Computed values

- amorphous InGaZnO4 with a low mass density of 5.24 g cm⁻³, Zn atom (bonded to 4 O at 1.92 to 2.22 Å), defect-free, melt-quenched sample 2: LAK on r2SCAN geometries (remark: such values missed their lab check; a learned potential made the glass; the sign means little, as η is near 1) C_Q (e²qQ/h) of ⁶⁷Zn 28.3 MHz